Formula & Symmetry & Case & Theory & Remark & Magnetic moment per atom [Bohr magnetons per atom] & experimental value \\
\hline
hcp Ni & P63/mmc & - & DFT (PBEsol) & doubtful & 0.59 & Ni (fcc, Fm-3m): saturation moment per atom 0.61 μB (298 K) \\
In2PbFeCl6 & R-3 & -0.8% uniaxial strain along [11-20] & DFT (PBEsol) & - & 0.40 & - \\
Fe6Cu3PdNi2 & P4/mmm & - & HSE06 hybrid DFT & - & 1.65 & - \\
rutile VO2 & P42/mnm & +1.2% uniaxial strain along [110] & DFT (PBEsol) & - & 0.33 & - \\
Mn3CoFe6Ni6 & I4mm & +3% uniaxial strain along [001] & HSE06 hybrid DFT & - & 2.22 & - \\
Fe4IrCoSi2 & P-4m2 & - & BLYP & - & 1.22 & - \\
Ce2GeCl2 & P-3m1 & at 2 GPa & PBEsol+SOC & - & 0.34 & - \\
V4Pd4AgAu3 & C2 & +0.5% biaxial strain in the (001) plane & DFT (PBEsol) & doubtful & 0.01 & - \\